DFT results

At the r2SCAN meta-GGA level, SrAg2In (#62) shows a nearest-neighbour bond length d(Ag–In) of 2.78 Å and a nearest-neighbour bond length d(Sr–Ag) of 3.33 Å. At the r²SCAN+U level, Cu2Cr2O7 (Fdd2) shows a VB effective density of states at 300 K of 1.4e+20 cm⁻³, an energy offset ΔE to the next same-spin valence band of 0.00 eV and an energy distance to the opposite-spin VBM of 0.70 eV. According to r2SCAN meta-GGA, CaGa2Al (#62) has a formation energy from the elements of -0.46 eV/atom. At the r²SCAN+rVV10 level, C9H16B9CoP2 (#2) shows an elastic modulus c44 of 4.6 GPa, an elastic modulus c55 of 8.0 GPa, an elastic modulus c66 of 5.9 GPa, an elastic modulus c14 of 0.8 GPa, an elastic modulus c15 of 1.0 GPa and an elastic modulus c16 of -1.4 GPa. At the r2SCAN meta-GGA level, ScGaSn (Cmcm) shows an EFG tensor eigenvalue V_zz for Sc of 0.30 ×10²¹ V/m², a quadrupole asymmetry parameter for scandium of 0.36, a magnitude of the Sc quadrupole coupling constant of 1.57 MHz, a highest Sc NQR frequency of 0.332 MHz, an EFG tensor eigenvalue V_zz for Ga of 0.50 ×10²¹ V/m² and a quadrupole asymmetry parameter for gallium of 0.23. According to r2SCAN meta-GGA, BiCoSe2 (#166) has a magnitude of the Co quadrupole coupling constant of 36.9 MHz, a highest Co NQR frequency of 7.91 MHz, an EFG tensor eigenvalue V_zz for Se of 8.84 ×10²¹ V/m² and a quadrupole asymmetry parameter for selenium of 0.00. At the r2SCAN meta-GGA level, TiNb5Sb2 (#115) shows a formation energy from the elements of -0.36 eV/atom. At the r2SCAN meta-GGA level, Y2RhPdGa4 (#38) shows a σ_abs/V for a small spherical nanoparticle in water at λ = 400–700 nm of 19 μm²/μm³ and a σ_abs/V for a small spherical nanoparticle in water at λ = 700–1350 nm of 6.3 μm²/μm³.